* Au3Y3SeS5 in R3: PBE (remark: doubtful: the cell and its end members may not have kept one structure) energy of mixing ΔE_mix (reference states: AuYS2 and AuYSe2, both in space group P3m1) -15.14 meV per atom